BaCaCdSe<sub>3</sub> (barium calcium cadmium selenide) in Cmcm, on the lattice of BaCaCdS3 / r²SCAN / wavenumber of the lowest-lying optical phonon at the Brillouin zone centre (negative if imaginary) 39.47 cm^-1 / average high-frequency dielectric constant 5.885 / n<sub>avg</sub> (long-wavelength limit, mean over directions) 2.426
MgNiO<sub>2</sub> (magnesium nickel oxide) in I4<sub>1</sub>/amd, +2% biaxial strain in the (001) plane / MACE-MPA-0 (machine-learned potential) (remark: not the ground state) / wavenumber of the lowest-lying optical phonon at the Brillouin zone centre (negative if imaginary) 171.4 cm^-1
ordered Sr<sub>0.8</sub>Ba<sub>0.2</sub>S in I4/mmm, on the lattice of Sr4PbS5 / r²SCAN / wavenumber of the lowest-lying optical phonon at the Brillouin zone centre (negative if imaginary) 47.20 cm^-1 / average high-frequency dielectric constant 4.397 / n<sub>avg</sub> (long-wavelength limit, mean over directions) 2.097 / optical birefringence (extraordinary minus ordinary) -0.004
ZnGa2Se4 in P-42m / DFT-LDA / wavenumber of the lowest-lying optical phonon at the Brillouin zone centre (negative if imaginary) 73.77 cm^-1
B<sub>2</sub>NAs in P-4m2, at 5 GPa / GGA-PBEsol / wavenumber of the lowest-lying optical phonon at the Brillouin zone centre (negative if imaginary) 302.9 cm^-1
Sr<sub>2</sub>ScSbO<sub>6</sub> in I4/m / r²SCAN / wavenumber of the lowest-lying optical phonon at the Brillouin zone centre (negative if imaginary) -47.42 cm^-1 / average high-frequency dielectric constant 3.893 / n<sub>avg</sub> (long-wavelength limit, mean over directions) 1.973 / optical birefringence (extraordinary minus ordinary) 0.020
BaAs<sub>3</sub> (barium arsenide) in C2/m / PET-OMAD-S (machine-learned potential) / wavenumber of the lowest-lying optical phonon at the Brillouin zone centre (negative if imaginary) 39.42 cm^-1
L21 NbCo<sub>2</sub>Al, +4.5% shear strain between [001] and [110] / HSE / wavenumber of the lowest-lying optical phonon at the Brillouin zone centre (negative if imaginary) 195.3 cm^-1
NiO2F2 in P-1, +2.4% uniaxial strain along [010], other dimensions held / r2SCAN+rVV10 / wavenumber of the lowest-lying optical phonon at the Brillouin zone centre (negative if imaginary) 158.9 cm^-1
intermetallic MnBi<sub>2</sub> in Pnnm, on the lattice of MnSb2 / GGA-PBEsol / wavenumber of the lowest-lying optical phonon at the Brillouin zone centre (negative if imaginary) 61.30 cm^-1
Re3Ga in Fm-3m / r²SCAN / wavenumber of the lowest-lying optical phonon at the Brillouin zone centre (negative if imaginary) 64.20 cm^-1
MgCu2Ga in P4/mmm, +2.4% shear strain between [100] and [001] / HISS / wavenumber of the lowest-lying optical phonon at the Brillouin zone centre (negative if imaginary) 82.93 cm^-1
Cu<sub>2</sub>CdSiSe<sub>4</sub> in Pmn2<sub>1</sub>, +2.25% shear strain between [100] and [001] / GGA-PBEsol / wavenumber of the lowest-lying optical phonon at the Brillouin zone centre (negative if imaginary) 38.37 cm^-1
TiMoNi2Zn2 in P-3m1 / SevenNet-0 (machine-learned potential) / wavenumber of the lowest-lying optical phonon at the Brillouin zone centre (negative if imaginary) 76.76 cm^-1
intermetallic Mn<sub>3</sub>FeNi<sub>2</sub> in P4/mmm, +3% biaxial strain in the (110) plane, other dimensions held / r²SCAN / wavenumber of the lowest-lying optical phonon at the Brillouin zone centre (negative if imaginary) 134.0 cm^-1
ordered Sn<sub>0.5</sub>Ge<sub>0.5</sub>O in P4/nmm, +1% uniaxial strain along [100] / rVV10 / wavenumber of the lowest-lying optical phonon at the Brillouin zone centre (negative if imaginary) -77.51 cm^-1
NiSiO<sub>3</sub> in R-3, -0.75% uniaxial strain along [0001] / HSE / wavenumber of the lowest-lying optical phonon at the Brillouin zone centre (negative if imaginary) 206.8 cm^-1
K2TlAsCl6 in R3 / r2SCAN+D4 / wavenumber of the lowest-lying optical phonon at the Brillouin zone centre (negative if imaginary) 46.49 cm^-1 / average high-frequency dielectric constant 3.627 / n<sub>avg</sub> (long-wavelength limit, mean over directions) 1.904
intermetallic Zr<sub>2</sub>FeRh in P4/mmm / GAM / wavenumber of the lowest-lying optical phonon at the Brillouin zone centre (negative if imaginary) 116.8 cm^-1
L10 VIr in P4/mmm, +1.8% shear strain between [110] and [001] / PBEsol+D3(BJ)-ATM / wavenumber of the lowest-lying optical phonon at the Brillouin zone centre (negative if imaginary) 187.1 cm^-1
MnCoSe2 in P-4m2 / optB86b-vdW (remark: doubtful) / wavenumber of the lowest-lying optical phonon at the Brillouin zone centre (negative if imaginary) 118.8 cm^-1
PdNi2AgSn2 in Cmmm, +1.6% biaxial strain in the (100) plane / GGA-PBEsol / wavenumber of the lowest-lying optical phonon at the Brillouin zone centre (negative if imaginary) 26.75 cm^-1
InTiAl<sub>2</sub>Sb<sub>4</sub> (indium titanium aluminum antimonide) in I-4 / PET-OMat-S (machine-learned potential) / wavenumber of the lowest-lying optical phonon at the Brillouin zone centre (negative if imaginary) 49.11 cm^-1
ordered Ta<sub>0.8</sub>Nb<sub>0.2</sub>N in P-6m2 / GGA-PBEsol / wavenumber of the lowest-lying optical phonon at the Brillouin zone centre (negative if imaginary) 89.26 cm^-1